Calculated properties

Crystal, Space group, System, Method, Result
Rb2NbCl6, Fm-3m, -, v2-sregTM, mean density of states in a window of roughly ±0.2 eV centred on EF 1.183 states/eV per atom
cubic BaFeO3, No. 221, -, v2-sregTM, mean density of states in a window of roughly ±0.2 eV centred on EF 0.227 states/eV per atom; spin polarization near the Fermi level -12.30 %; maximum site-projected spin moment 3.049 μ_B
ZnPSe, No. 31, -, DFT-LDA, mean density of states in a window of roughly ±0.2 eV centred on EF 0.363 states/eV per atom
SrMgIn2Zn2, No. 164, in the unit cell of SrMgAg2Zn2, DFT (PBEsol), mean density of states in a window of roughly ±0.2 eV centred on EF 0.362 states/eV per atom; direction-averaged Drude plasma frequency 5.138 eV; unscreened plasma energy in the basal plane 5.272 eV; ωp ∥ c 4.858 eV; direction-averaged ρλ 15.94 10⁻¹⁶ Ω m²; in-plane ρλ product 15.03 10⁻¹⁶ Ω m²